Simulation summary

With r2SCAN ΔSCF on r2SCAN+rVV10 geometries, we obtain for a C atom (in C8H26N4Zr; bonded to 3 H and N; one of 8 alike) of reacted Zr(NMe2)4 (turned into C8H26N4Zr (with H2 from the slab, on O)) on a-SiO2 functionalized with OH at 4.1 groups/nm² (adsorbed at an areal density of 0.69/nm²) (remark: not checked against measurements; one small patch, and a learned potential made the glass; the surface is metastable, as it has a lower form; other products may be lower) a core-level C 1s binding-energy shift (relative to C bonded to 3 H and N in gaseous Zr(NMe2)4) of 0.42 eV, an initial-state part of the C 1s shift (relative to C bonded to 3 H and N in gaseous Zr(NMe2)4) of 1.00 eV and a final-state (screening) part of the C 1s shift (relative to C bonded to 3 H and N in gaseous Zr(NMe2)4) of -0.58 eV.